First-principles data

Pb<sub>2</sub>BiTaO<sub>6</sub> (lead bismuth tantalum oxide) (No. 123) was studied in DFT-PBE, where its formation energy equals -1.47 eV per atom. K<sub>2</sub>AgFeF<sub>6</sub> (potassium silver iron fluoride) (No. 225) ([111] axis strained uniaxially by -2%) was studied in CHGNet 0.3.0 (machine-learned potential) (remark: not the ground state), where its volume equals 16.8 A^3/atom.